Within r2SCAN, diffusion of the Rh self-interstitial along the coincidence interface of RhAl(110) with O-terminated α-quartz SiO2(0001) (10:6 coincidence cell, rotation angle 0°, SiO₂ strained by 0.9% and -1.1%) (remark: this method missed its lab check; an idealized interface; metastable, as the host can rebuild around the defect) is found to have a diffusion barrier along [001] of 3.53 eV.
Within PBEsol, Si_ad on Pd/Si-terminated Pd₂Si(10-10) (Fe₂P prototype) (bulk-terminated, minimum-surface-energy termination) (remark: the same calculation in r2SCAN missed its lab check on pure metals' adatoms; the crystal distorts easily, so it may depend on the cell) is found to have a diffusion barrier Em along [001] of 0.84 eV, an E_f + Em, diffusion ∥ [001], stoichiometric, 300 °C of 1.64 eV, a diffusion barrier along [001] measured from the lowest-energy metastable state on the pathway of 0.60 eV, a migration energy barrier transverse to [001] of 0.88 eV and a Q⊥ (E_f + Em) for diffusion perpendicular to [001], stoichiometric crystal at 300 °C of 1.67 eV.
Within PBEsol, K migration by the interstitial mechanism in α-Al2O3 in R-3c (path: the lowest for long-range travel within one plane, charge +1) (remark: not checked against measurements) is found to have a barrier height for migration of 2.46 eV.
Cu diffusing by the vacancy mechanism in TiN in Fm-3m, #225 (substitutional on the Ti site, paired with V_Ti) was studied in r2SCAN (remark: not checked against measurements; activation energies built on it missed their lab check), where its migration barrier in all three dimensions equals 2.93 eV and its energy of the highest solute–vacancy exchange transition state above the lowest-energy solute–vacancy pair equals 0.27 eV.
diffusion of the pair of substitutional Ge and a vacancy on Si sites in bulk diamond-cubic Si (charge 0) was studied in r2SCAN (remark: not checked against measurements), where its migration energy (Em) equals 0.52 eV.
Within r2SCAN, Ni vacancy diffusion in NiSi in Pnma, #62 (host-atom diffusion, axes chosen so that c > a > b) (remark: not checked against measurements; an upper bound; activation energies built on it missed their lab check) is found to have a migration barrier in all three dimensions of 2.54 eV.
Within RPBE, Siᵢ in Ti₅Si₃ in P6₃/mcm, #193 (remark: the same calculation in r2SCAN missed its lab check on diffusion in compounds; a lower path may exist; uses lower magnetic states in which it wasn't relaxed) is found to have a migration barrier in the basal plane of 4.33 eV and a Q⊥c (formation plus migration), stoichiometric crystal at 300 °C of 5.79 eV.
Within r2SCAN, Mg diffusing by the vacancy mechanism in AlNi in Pm-3m, #221 (substitutional on the Ni site, paired with V_Ni) (remark: not checked against measurements; an upper bound; activation energies built on it missed their lab check) is found to have a migration barrier in all three dimensions of 2.86 eV and an energy of the highest solute–vacancy exchange transition state above the lowest-energy solute–vacancy pair of 1.37 eV.